Compound; Case; Method; Remark; Result
a free-standing (110) film of 2 cation layers cut from non-polar orthorhombic (Pbcn) HfO2; indexed on a 4.9 × 5.7 × 5.2 Å cell, bare; HSE06 on r²SCAN+rVV10 geometries; "not checked against measurements; the k-mesh can miss a band edge"; "ionisation energy (mean of both faces) 7.77 eV; electron affinity (mean of both faces) 1.73 eV; computed band gap (counting any surface states) 6.0 eV"
slab model of the monoclinic Hf0.5Zr0.5O2 (001) surface (P21/c, free-standing, 6 cation layers); Hf and Zr in alternate planes, with 3 H2O taken up on each face per 27 Å² cell; r²SCAN+rVV10; "the same calculation in HSE06 missed its lab check; some molecules are loosely bound and turn easily; sensitive to the arrangement of H; the k-mesh can miss a band edge"; "ionisation energy (from the bulk band edge, face with the higher vacuum level) 5.97 eV; ionisation energy (from the bulk band edge, face with the lower vacuum level) 5.73 eV"